DFT results

4H-carborundum, native C interstitial neighboring vanadium incorporated on the Si sublattice, 4H polytype, charge +2, spin 1/2, on the quasi-cubic site of Si, about Cs symmetry, nucleus: Si with 4 C at 1.87 to 1.88 Å, 3.27 Å from the atom with the most spin, mean of 2 alike; r²SCAN on HSE06 geometries (remark: the isotropic part lacks core polarization); isotropic ²⁹Si hyperfine coupling a: -17.0 MHz; axial ²⁹Si hyperfine coupling b (A∥ = a + 2b): -1.60 MHz
fragmentation of surface-bound SiF3CH3 into CH3 and SiF3 adsorbates on NiSi(010) (Ni and Si in the terminating layer, unit cell edges b < a < c); RPBE//rev-vdW-DF2 (remark: only an estimate, as no saddle converged; the reactant is unbound in this method, so this means little); activation barrier from the adsorbed reactant: 1.48 eV
a-In–Ga–Zn–O with cation ratio In:Ga:Zn = 1:2:1, O atom (of a hydroxyl; neighbours Ga at 1.89 Å (which has 5 O), Zn at 2.00 Å (4 O); H at 0.976 Å; 0.98 Å from the defect) at interstitial H (charge +1; as a hydroxyl; nearest metals Ga at 2.4 Å, Zn at 2.6 Å, Ga at 2.7 Å, Ga at 3.3 Å and In at 3.4 Å); DFT-r2SCAN (remark: not checked against measurements; a learned potential made the glass; without the cell's charged background, about 0.2 eV higher per unit of positive charge; with the core hole its sign may differ); initial-state O 1s binding-energy shift (relative to its element's mean in the defect-free film): 1.18 eV; initial-state O 1s binding-energy shift (relative to the same atom without the defect): 1.39 eV
amorphous ternary oxide containing gallium and zinc in a mole ratio of 1 to 1, Ga atom (neighbours O at 1.86, 1.89, 1.91, 1.91 and 2.28 Å; nearest metal Zn at 2.99 Å; 2.0 Å from the defect) at an O vacancy (charge +2; the missing O was bonded to 2 Ga and 1 Zn; nearest metals Zn at 1.8 Å, Ga at 2.0 Å, Ga at 2.4 Å, Ga at 3.0 Å and Zn at 3.2 Å); DFT-r2SCAN (remark: not checked against measurements; a learned potential made the glass; without the cell's charged background, about 0.2 eV higher per unit of positive charge; with the core hole its sign may differ); initial-state Ga 1s binding-energy shift (relative to its element's mean in the defect-free film): 0.45 eV; initial-state Ga 1s binding-energy shift (relative to the same atom without the defect): 0.72 eV
reaction Ru(cymene)(chd)* → Ru(cyclo[CH2CHCHCHCHCH])(cymene)* + H* on Ru(0001) precovered with 7.5 O per nm², 1.59 nm² cell, chd: 1,3-cyclohexadiene, cymene: p-cymene; rev-vdW-DF2 (remark: this method missed its lab check on clean surfaces' barriers; includes a transfer of charge that depends on the cell, and is probably overstated); activation barrier from the adsorbed reactant: 0.51 eV
AlN(0001) surface with three F atoms per four surface Al atoms, Cl atom (bonded to B) of intact adsorbed BCl3, 1.00 nm⁻² coverage; r²SCAN+rVV10 (remark: the slab has an unscreened polarization field; a bond of the surface opens); bond length Cl-B: 1.74 Å; height above the adsorbate-free surface's top heavy atom: 2.6 Å
c-diindium trioxide, Zn_{In}-F_{O} complex, charge +1, spin 1/2, on the In site with 6 O at a mean 2.19 Å, about C1 symmetry, nucleus: Zn with 5 O at 2.04 to 2.12 Å, part of the defect, 2.06 Å from the atom with the most spin; DD-PBE0 on HSE06 geometries; quadrupole coupling eQVzz/h of ⁶⁷Zn: 16.5 MHz; net spin on the atom (in its Voronoi cell): 0.016 electrons
baddeleyite-type hafnium(IV) oxide, H_{i}-Ca_{Hf} complex, N↑ − N↓ equivalent to 1 μB at q = 0 and 0 μB at q = -1; DFT-HSE06 (remark: one charge is never the lowest (negative U); such values missed their lab check); effective phonon energy (charge 0, along the 0/-1 configuration coordinate): 28 meV; relaxation energy (charge -1, from the geometry of charge 0): 1.55 eV; Huang Rhys factor (charge -1, from the geometry of charge 0): 46; effective phonon energy (charge -1, along the 0/-1 configuration coordinate): 30 meV; emission width at 0 K (electron capture at charge 0): 0.62 eV
hydroxylated monoclinic ZrO2(-111), with 4.5 bridging OH per nm², surface O atom (bonded to 2 Zr; accepting an H bond from N; 0.4 Å below the adsorbate-free surface's top heavy atom) beside reacted Hf(NEt2)4 (turned into C16H41HfN4 (with H from the slab, on O)), coverage 0.56 per nm²; r²SCAN ΔSCF on r²SCAN+rVV10 geometries (remark: its lab check passed, but had no case like this; other products may be lower); core-level O 1s binding energy (from the vacuum level of the adsorbate-free surface, calibrated to one measured line): 533.59 eV; core-level O 1s binding-energy shift (relative to the substrate's own line): -1.07 eV; initial-state part of the O 1s shift (relative to the substrate's own line): -0.93 eV; final-state (screening) part of the O 1s shift (relative to the substrate's own line): -0.14 eV
a-In–Ga–Zn–O with cation ratio In:Ga:Zn = 1:4:1, Ga atom (bonded to 4 O; 3.54 Å from the defect) at an O vacancy holding two H (charge 0; as two H on metals; the missing O was bonded to 2 Ga and 1 Zn; nearest metals Ga at 1.8 Å, Ga at 2.4 Å, Zn at 2.6 Å, Ga at 3.0 Å and Ga at 3.6 Å); DFT-r2SCAN (remark: not checked against measurements; a learned potential made the glass; includes a lasting rearrangement of the glass; with the core hole its sign may differ); initial-state Ga 1s binding-energy shift (relative to its element's mean in the defect-free film): 0.11 eV; initial-state Ga 1s binding-energy shift (relative to the same atom without the defect): 0.24 eV
Al2O3/Si(001) interface, O atom (bonded to 3 Al at 1.79 to 1.93 Å; 2.5 Å from the defect's centre; 4.6 Å into the amorphous Al2O3 from the interface) at an O vacancy (charge 0; 4.3 Å into the amorphous Al2O3 from the interface) in a stack; DFT-HSE06 (remark: one small model of the interface); intrinsic-atomic-orbital (IAO) charge of O (ground state): -0.89 e
(101) surface of α-cristobalite SiO2 with 4.9 Q³ silanols per nm², reaction O-Zr(NMe2)3* + N2H4 → O-Zr(NMe2)2(NHNH2)* + HNMe2 (co-reactant's ligand exchange; following O-H* + Zr(NMe2)4 → O-Zr(NMe2)3* + HNMe2; the grafted Zr is bonded to one O and one OH of the surface), in-plane supercell area of 1.63 nm²; HSE06-D3(BJ)//r²SCAN+rVV10 with a ωB97M-V cluster correction (remark: r2SCAN+rVV10 missed its lab check on barriers; a barrierless path may exist; the starting surface has a lower form); activation barrier (from the adsorbed state): 0.90 eV; transition-state energy (relative to the separated reactants): -0.01 eV
interfacial Ca in the Cu(111)/bcc-Ta(110) coincidence-lattice supercell, one solute per 0.78 nm² of interface, lattice-matched at 14:10 surface cells with a 10.2° twist, mismatch strain of 3.1% and -2.7% taken up by Ta; RPBE (remark: the same calculation in r2SCAN missed its lab check; an idealized interface, with no sites tried inside the Ta; the conductor would break within itself first); Rice-Wang change in the work of separation per solute atom (negative if embrittling) (solute on the Cu fracture surface): -1.30 eV
rutile titanium(IV) oxide, Co_{Ti} defect, charge -2, spin 3/2, about D2h symmetry, nucleus: Co with 6 O at 2.05 to 2.08 Å, part of the defect and with the most spin; r²SCAN on HSE06 geometries (remark: transition-metal guests' couplings missed their lab check; the orbital term is left out, and may be large; in a test radical the isotropic part was over 25% off the all-electron value); isotropic ⁵⁹Co hyperfine coupling a: -148 MHz; axial ⁵⁹Co hyperfine coupling b (A∥ = a + 2b): -21.2 MHz
Ge(111) with a single hydrogen atom chemisorbed on each first-layer germanium atom, etch step (*Ge)2GeF2 + F2(g) → (*Ge)GeF3 + *GeF (F2 breaking the Ge-Ge back bond; once the site has reacted with 1 HF), simulation cell of 1.25 nm²; HSE06-D3(BJ)//r²SCAN+rVV10 (remark: not checked against measurements; a ligand bridges two atoms, which the equation doesn't show; other bonds change too); reaction energy (from the separated reactants to the product): -4.49 eV
Cl loss from SiClF* to give SiF* and Cl* on the Si-terminated (210) facet of HfSi (axis convention b < c < a); optB88-vdW//rev-vdW-DF2 (remark: not checked against measurements); reaction energy (each species adsorbed separately): -0.16 eV